First-principles data

At the r²SCAN level, (111) cleavage through a layer of substitutional Bi on Si sites in Si (silicon) in Fd-3m (Γ_Bi = 1.95 nm⁻² (1 per 4 primitive 2D cells), cell charge q = 0, cleaved between atomic planes spaced by 2.36 Å) (remark: not checked against measurements; may depend on the slab's thickness; less certain, as the guest may lift the face's reconstruction) shows a change in relaxed work of separation per Bi atom (bulk-to-surface segregation energy, negative if embrittling) of -2.24 eV, a relative change in relaxed work of separation with respect to the pure crystal of -23.1 % and a relaxed work of separation W_sep (both surfaces combined) of 2.33 J/m².